First-principles data

Formula  Space group  Case  Functional  Remark  Smallest-magnitude principal value of the ²⁷Al hyperfine tensor [MHz]  Intermediate-magnitude principal component of A(²⁷Al) [MHz]  Largest-magnitude principal value of the ²⁷Al hyperfine tensor [MHz]
wurtzite AlN  P6₃mc  hafnium–oxygen defect pair (Hf_Al–O_N), charge -1, spin 1/2, about Cs symmetry, nucleus: Al with 3 N at 1.94 to 1.96 Å, 2.7 Å from the atom with the most spin  HSE06  the isotropic part lacks core polarization  -82.4  -94.2  -107
theta-Al₂O₃  -  hafnium replacing aluminum (Hf_Al), charge 0, spin 1/2, on the Al site with 6 O at a mean 1.93 Å, about Cs symmetry, nucleus: Al with 6 O at 1.84 to 2.00 Å, 4.39 Å from the atom with the most spin  HSE06  the isotropic part lacks core polarization  30.9  31.2  35.4